Calculated properties

An N atom (bonded to 2 C and Hf, and to Si of the surface) of intact adsorbed Hf(NEtMe)4 on amorphous SiO2 with 4.1 OH per nm² (coverage 0.69 per nm²) was studied in r2SCAN ΔSCF on r2SCAN+rVV10 geometries (remark: not checked against measurements; one small patch, and a learned potential made the glass; the surface is metastable, as it has a lower form; at best metastable, as a reacted form is lower), where its XPS chemical shift of N 1s referenced to N bonded to 2 C and one Hf in TEMAHf vapor equals 1.68 eV, its ΔBE_initial-state(N 1s) vs. N bonded to 2 C and Hf in Hf(NEtMe)4(g) equals 2.16 eV and its contribution of final-state effects to the N 1s XPS shift relative to nitrogen bonded to 2 C and Hf in gaseous tetrakis(ethylmethylamido)hafnium equals -0.48 eV.